Q: What does HSE06 on r²SCAN geometries give for an O atom (neighbours Ga at 1.98 Å (which has 5 O), In at 2.19 Å (4 O), In at 2.26 Å (6 O), In at 2.30 Å (5 O); 2.63 Å from the defect) at an O vacancy holding one H (charge +1; as H on metal; the missing O was bonded to 3 In and 1 Ga; nearest metals In at 2.1 Å, In at 2.1 Å, Ga at 2.4 Å, In at 2.6 Å and In at 3.6 Å) in a-InGaO (In:Ga = 3:1) (remark: such values missed their lab check; a learned potential made the glass)?
A: The ¹⁷O NMR quadrupolar coupling parameter C_Q is -1.49 MHz and the quadrupole asymmetry parameter η is 0.45.

Q: What does rev-vdW-DF2 give for the reaction AlH2(Cp)* → AlH(Cp)* + H* on Al/Cu-terminated η2-CuAl(001) (axes b < c < a) (remark: this method missed its lab check; no saddle was found on the path)?
A: The peak energy of the proposed reaction pathway with respect to the adsorbed reactant is 0.36 eV and the maximum energy along the proposed reaction path, relative to the gas-phase reactant is -1.79 eV.

Task: estimate the PBE0-D3(BJ)/SMD//B3LYP-D4 result for the aqueous etch step in which H2O cleaves the Si-Si bond of Si(OH)₃-Si(SiH₃)(GeH₃)₂ (cluster model of SiGe) (3 further explicit waters, in pure water, associative path) (remark: this method missed its lab check; the change with temperature is unreliable).
Answer: decadic logarithm of the Eyring–Polanyi rate per bond in s⁻¹ at 80 °C in neat water 0.0 and decadic logarithm of the Eyring–Polanyi rate per bond in s⁻¹ at 160 °C in neat water 0.6

Task: estimate the r²SCAN on r²SCAN+rVV10 geometries result for the reaction Hf-O + NH3 → Hf-NH2 + H-O of one molecule with one Hf-O bond in HfAl₂O₅ glass (at one 3.89 Å bond picked for a low transition state, with the attacked Hf bonded to 6 O, and the leaving O to 1 Al and 2 Hf at angles of 64°, 67° and 134° to the bond) (remark: barely checked against measurements; a learned potential made the glass; other bonds change too; probably about 0.2 eV too low, to judge by coupled cluster on molecules; the search is unsure in glasses with a metal; the attacked bond doesn't fully break; a higher saddle may lie on the way).
Answer: activation energy Ea from the lowest-energy pre-reaction state at the bond 0.47 eV

Q: What does r²SCAN molecular dynamics give for one impact of a neutral 35 eV Ar atom on bare m-HfO₂(1̄11) surface (incident along the normal, aimed at a point 0.1 Å from the highest Hf atom, on a line that passes 1.69 Å from O at the top and 0.10 Å from Hf 0.9 Å below the top, slab at 0 K) (remark: the total energy wasn't well conserved; one trajectory, not a mean)?
A: The peak recoil kinetic energy of any single O atom in the slab is 2.76 eV and the peak recoil kinetic energy of any single Hf atom in the slab is 16.43 eV.

Q: What does binary-encounter-Bethe (BEB) theory on G0W0 levels//ωB97X-D3(BJ) give for gaseous Rh(thd)(CO) (name: carbonyl(2,2,6,6-tetramethyl-3,5-heptanedionato)rhodium) (remark: not checked against measurements)?
A: The σ_ion (total, electron impact, 8 eV) is 0.0749 Å², the σ_ion (total, electron impact, 10 eV) is 1.07 Å², the σ_ion (total, electron impact, 12 eV) is 2.60 Å², the σ_ion (total, electron impact, 15 eV) is 6.70 Å², the σ_ion (total, electron impact, 20 eV) is 15.9 Å² and the σ_ion (total, electron impact, 30 eV) is 29.4 Å².

Task: estimate the DD-RSH-CAM result for Ca on Ga's site in GaAl3P4 [P-43m] (an ordered alloy).
Answer: dNN(Ca–P) at q = +1 2.70 Å, displacement of Ca from the lattice site in charge state +1 0.31 Å, dNN(Ca–P) at q = 0 2.67 Å, displacement of Ca from the lattice site in charge state 0 0.27 Å, dNN(Ca–P) at q = -1 2.67 Å and displacement of Ca from the lattice site in charge state -1 0.03 Å

Task: estimate the HISS result for an Ir substitutional on Ga in beta-Ga₂O₃ (on the Ga site with 6 O neighbours at a mean 2.00 Å, net spin 1 μB at charge +1 and 0 μB at charge 0) (remark: the host also self-traps holes; such barriers missed their lab check, and real ones can be far lower).
Answer: Marcus activation energy for hole capture by the defect in charge state 0 1.11 eV

Task: estimate the hybrid DFT (HSE06) result for an O vacancy with added F near the interface of amorphous HfO2 on amorphous InGa3Zn2O8 (0.1 Å into the amorphous HfO2 from interface 2) (remark: one site in one model; the defect moves or rebonds away from this site; a lower structure may be missing; not checked against measurements).
Answer: binding energy of F relative to interstitial F at 4.0 Å into the amorphous HfO₂, positive for bound, EF at the a-InGa₃Zn₂O₈ VBM 0.17 eV

Task: estimate the r²SCAN on HSE06 geometries result for a Zr substitutional on Al neighboring a Si substitutional on Al in α-Al₂O₃ [R3̄c, No. 167] (charge +1, spin 1/2, about C1 symmetry, nucleus: Zr with 6 O at 1.99 to 2.19 Å, part of the defect and with the most spin) (remark: this charge is never the stable one).
Answer: ∫(ρ↑ − ρ↓) dV over the atom's Voronoi cell 0.679 electrons

Task: estimate the PBEsol (partly with r²SCAN force constants) + T-matrix and Boltzmann transport result for a La substitutional on Be in wurtzite BeO (charge +1, no free-carrier scattering, 1e20 defects/cm³, 300 K, relaxation-time approximation) (remark: the same calculation in r2SCAN missed its lab check on dopants that give free carriers; the defect's scattering is probably a little low).
Answer: phonon frequency f_50 at 50% of the accumulated κph 9.9 THz and MFP below which phonons contribute 50% of the lattice thermal conductivity 32 nm

Task: estimate the DFT (r2SCAN) result for substitutional Ga on the Si site near the interface of SiO₂ on the polar faces of Al₀.₂₅Ga₀.₇₅N (6.0 Å into the amorphous SiO2 from interface 1, the metal face, (0001), of Al0.25Ga0.75N against SiO2, at a site bonded to 4 O) (remark: one site in one model; shallow levels aren't counted; includes a wider rearrangement of the stack).
Answer: equilibrium charge state with EF = E_VBM of Al₀.₂₅Ga₀.₇₅N 0.00 e and lowest-energy charge state with the Fermi level at the Al₀.₂₅Ga₀.₇₅N CBM -1 e